formula  space group  system  functional  remark  result
ordered In₀.₂₅Al₀.₇₅P  P4̄3m  molybdenum incorporated on the indium sublattice, an ordered alloy  r²SCAN with HSE06 band edges  less sure for a partly filled d or f shell; the host's gap may be too narrow  transition level above valence band (+1/0) 1.51 eV; transition level below conduction band (+1/0) 0.89 eV; transition level above valence band (0/-1) 2.08 eV; transition level below conduction band (0/-1) 0.32 eV
ordered Hf₀.₅Zr₀.₅O₂  P2₁  cobalt interstitial, an ordered alloy  DD-RSH-CAM  a lower state may be missing; less sure for a partly filled d or f shell; this method missed its lab check  transition level above valence band (+3/+2) 1.25 eV; transition level below conduction band (+3/+2) 5.47 eV; transition level above valence band (+2/+1) 4.43 eV; transition level below conduction band (+2/+1) 2.29 eV; transition level above valence band (-1/-2) 6.01 eV; transition level below conduction band (-1/-2) 0.71 eV
C-type Y₂O₃  -  aluminum incorporated on the yttrium sublattice adjacent to an oxygen-site vacancy, in its lowest form at each charge  hybrid DFT (HSE06)  its two charges lie on unlike sites or axes; not checked against measurements  transition level above valence band (+1/0) 4.47 eV; pressure coefficient of the transition level's height above the valence band (+1/0) 37 meV/GPa; pressure coefficient of the transition level's depth below the conduction band (+1/0) -8 meV/GPa
ZnGaInO₄  P2/m  aluminum incorporated on the zinc sublattice adjacent to a gallium-site vacancy, with its cations ordered, net spin 1 μB at charge +1 and 0 μB at charge 0  DD-r²SCAN  one charge is never the lowest (negative U)  transition level above valence band (+1/0) 2.21 eV; transition level below conduction band (+1/0) 1.87 eV
wurtzite BeO  P6₃mc  beryllium-site vacancy adjacent to a beryllium-site vacancy, in its lowest form at each charge  hybrid DFT (HSE06)  the spin is unsure; not checked against measurements  transition level above valence band (0/-1) 1.82 eV; pressure coefficient of the transition level's height above the valence band (0/-1) 2 meV/GPa; pressure coefficient of the transition level's depth below the conduction band (0/-1) 48 meV/GPa
substitutional phosphorus on the sulfur sublattice of a suspended 2H-WS₂ monolayer at 2% compressive biaxial strain  -  -  dielectric-dependent range-separated hybrid r²SCAN  depends on the cell's size; such values missed their lab check  transition level above valence band (0/-1) 0.93 eV; transition level below conduction band (0/-1) 2.19 eV; transition level relative to the vacuum level (0/-1) -5.43 eV
wurtzite GaN  -  lithium incorporated on the gallium sublattice adjacent to manganese incorporated on the gallium sublattice, in its lowest form at each charge  DD-r²SCAN  not checked against measurements  transition level above valence band (0/-1) 1.45 eV; pressure coefficient of the transition level's height above the valence band (0/-1) 10 meV/GPa; pressure coefficient of the transition level's depth below the conduction band (0/-1) 27 meV/GPa
monoclinic ZrO₂  -  germanium incorporated on the zirconium sublattice adjacent to nitrogen incorporated on the oxygen sublattice, in its lowest form at each charge  hybrid DFT (HSE06)  its two charges lie on unlike sites or axes; not checked against measurements  transition level above valence band (+3/+1) 2.13 eV; pressure coefficient of the transition level's height above the valence band (+3/+1) -9 meV/GPa; pressure coefficient of the transition level's depth below the conduction band (+3/+1) 5 meV/GPa
cubic BAs  F-43m  Sn on B's site, in its lowest form at each charge  DFT (r2SCAN)  one charge would lose its carrier to a band; not checked against measurements  transition level above valence band (+1/0) 1.46 eV; pressure coefficient of the transition level's height above the valence band (+1/0) -6 meV/GPa; pressure coefficient of the transition level's depth below the conduction band (+1/0) -1 meV/GPa
ordered In₀.₅Al₀.₅P  P4̄m2  chlorine incorporated on the phosphorus sublattice  G0W0 from r²SCAN + r²SCAN relaxation energies  not converged with the cell's size; not checked against measurements  transition level above valence band (+2/0) 1.34 eV
ordered GeSe₀.₇₅S₀.₂₅  P1̄  rhodium incorporated on the germanium sublattice, an ordered alloy, on the 2i site with 1 S + 2 Se neighbours at a mean 2.53 Å  r²SCAN+rVV10 with HSE06 band edges  less sure for a partly filled d or f shell; a lower state may be missing; a charge may not be stable  transition level above valence band (-1/-2) 0.98 eV; transition level below conduction band (-1/-2) 0.47 eV
diamond-cubic Ge  Fd3̄m  arsenic at a substitutional site adjacent to bismuth at a substitutional site, net spin 0 μB at charge +2 and 1 μB at charge +1  HISS  one charge is never the lowest (negative U); the pair isn't bound at some charges; this method missed its lab check  transition level above valence band (+2/+1) 0.61 eV; transition level below conduction band (+2/+1) 0.46 eV
ordered Mg₀.₂₅Zn₀.₇₅Se  P4̄3m  hafnium incorporated on the zinc sublattice, an ordered alloy  hybrid DFT (HSE06)  spin-orbit coupling matters here, and is left out; less sure for a partly filled d or f shell; the host's gap may be too narrow  transition level above valence band (+2/+1) 1.84 eV; transition level below conduction band (+2/+1) 0.80 eV
diamond cubic Si  -  selenium at a substitutional site adjacent to zinc at a substitutional site, in its lowest form at each charge  DD-r²SCAN  -  transition level above valence band (+1/0) 0.03 eV; pressure coefficient of the transition level's height above the valence band (+1/0) -6 meV/GPa; pressure coefficient of the transition level's depth below the conduction band (+1/0) -11 meV/GPa
α-As₂Se₃  -  argon interstitial  DD-RSH-CAM  the carriers may be the host's own; a lower state may be missing; this method missed its lab check  transition level above valence band (0/-2) 1.78 eV; transition level below conduction band (0/-2) 0.38 eV
wurtzite AlN  P63mc  Ir on Al's site, net spin 1 μB at charge -3 and 0 μB at charge -4  HISS  an unsure charge correction; this method missed its lab check  transition level above valence band (-3/-4) 6.27 eV; transition level below conduction band (-3/-4) 0.35 eV
Ru on Mo's site beside an adatom of H in free-standing monolayer 2H-MoS2  -  -  hybrid DFT (HSE06)  such values missed their lab check  transition level above valence band (+1/0) 1.05 eV; transition level below conduction band (+1/0) 1.17 eV; transition level relative to the vacuum level (+1/0) -5.32 eV; transition level above valence band (0/-1) 1.90 eV; transition level below conduction band (0/-1) 0.32 eV; transition level relative to the vacuum level (0/-1) -4.47 eV
quartz (SiO₂)  P3₂21  oxygen-site vacancy adjacent to an oxygen-site vacancy, net spin 0 μB at charge +2 and 1 μB at charge +1  DD-r²SCAN  one charge is never the lowest (negative U); an unsure charge correction  transition level above valence band (+2/+1) 5.23 eV; transition level below conduction band (+2/+1) 5.35 eV
baddeleyite-type HfO₂  -  lanthanum incorporated on the hafnium sublattice adjacent to a copper interstitial, net spin 0 μB at charge 0 and 1 μB at charge -1, in a metastable form at charge 0  hybrid DFT (HSE06)  one charge is never the lowest (negative U)  transition level above valence band (0/-1) 5.17 eV; transition level below conduction band (0/-1) 0.55 eV
ordered Ga₀.₅Al₀.₅Sb  P4̄m2  iodine incorporated on the antimony sublattice, an ordered alloy  r²SCAN+rVV10 with HSE06 band edges  spin-orbit coupling matters here, and is left out  transition level above valence band (+2/0) 0.88 eV; transition level below conduction band (+2/0) 0.21 eV
vanadium incorporated in place of tin in a single 1T-SnS₂ layer in vacuum  -  -  rev-vdW-DF2  such values missed their lab check  transition level above valence band (0/-1) 1.13 eV; transition level below conduction band (0/-1) 0.35 eV; transition level relative to the vacuum level (0/-1) -5.81 eV; transition level above valence band (-1/-2) 2.25 eV; transition level below conduction band (-1/-2) -0.77 eV; transition level relative to the vacuum level (-1/-2) -4.69 eV
beta-Ga₂O₃  -  beryllium incorporated on the gallium sublattice adjacent to zinc incorporated on the gallium sublattice, in its lowest form at each charge  hybrid DFT (HSE06)  the pair may not be bound; its two charges lie on unlike sites or axes; not checked against measurements  transition level above valence band (-1/-2) 1.82 eV; pressure coefficient of the transition level's height above the valence band (-1/-2) 6 meV/GPa; pressure coefficient of the transition level's depth below the conduction band (-1/-2) 41 meV/GPa
interstitially incorporated W in amorphous LaAlO₃  -  mean over cells' lowest sites  DD-PBE0 on r²SCAN geometries  not checked against measurements; a learned potential made the glass  transition level above valence band (+6/+5) 2.91 eV; transition level above valence band (+5/+4) 3.19 eV; transition level above valence band (+4/+3) 3.82 eV; transition level above valence band (+3/+2) 4.11 eV; transition level above valence band (+2/+1) 4.55 eV; transition level above valence band (+1/0) 4.58 eV
4H-SiC  P6₃mc  magnesium incorporated on the silicon sublattice adjacent to a silicon-site vacancy, on the quasi-cubic site of Si and the quasi-cubic site of Si, net spin 1 μB at charge +1 and 0 μB at charge 0  hybrid DFT (HSE06)  the spin is unsure; may be a broken-symmetry spin state; the same atoms are lower as another defect  transition level above valence band (+1/0) 0.33 eV; transition level below conduction band (+1/0) 2.81 eV